First-principles data

We ran DFT-r2SCAN on the point defect Cd_Cu in Zr2CuS4 (space group I4_1/amd, #141) (sublattice concentration 1/4) and found that its unit cell dimension a is 7.433 angstrom, its cell parameter along the c axis is 10.48 angstrom, its average nearest-neighbor distance at the 4-coordinate dopant site is 2.466 angstrom and its relative variation of the volume per atom is 2.812 %.
We ran DFT-HSE06 on FrAgSnCl2F4 (space group C2, #5) (remark: doubtful: two programs disagree under PBEsol) and found that its unit cell dimension a is 6.696 angstrom.